Computed values

InGa$_{2}$Al$_{3}$As$_{4}$P$_{2}$ (space group P1, no. 1) was studied in r2SCAN (remark: doubtful: it includes the strain energy of another functional's geometry), where its ΔE$_{mix}$ vs. Cm InGa$_{2}$Al$_{3}$P$_{6}$ and Cm InGa$_{2}$Al$_{3}$As$_{6}$ equals 3.620 meV atom⁻¹.